DFT results

r2SCAN+U, with Eu²⁺ and U = 2 eV gives Eu₂AsI (space group No. 166) (U: 2, valence: 2) a position of the highest filled 4f level by r2SCAN+U of 0.7 eV and a position of the lowest empty 4f level by r2SCAN+U of 8.2 eV.

r2SCAN+U, with Ce³⁺ and U = 5 eV predicts that CeMn₃Cr₄O₁₂ (space group No. 204) (U: 5, valence: 3) has a position of the highest filled 4f level by r2SCAN+U of -1.3 eV and a position of the lowest empty 4f level by r2SCAN+U of 4.6 eV.